First-principles data

With r2SCAN, we obtain for Sc2Pd2Si3 (Cmcm, No. 63) an elastic constant (C11) of 207 GPa, an elastic constant (C12) of 82.8 GPa, an elastic constant (C13) of 87.5 GPa, an elastic constant (C22) of 258 GPa, an elastic constant (C23) of 93.5 GPa and an elastic constant (C33) of 260 GPa. Calculations on Er4(Te4O10)(SO4)4 (P-1, No. 2) with r2SCAN yield a nearest neighbours (S–O) of 1.47 Å, a nearest neighbours (Te–O) of 1.81 Å and a nearest neighbours (Er–O) of 2.11 Å.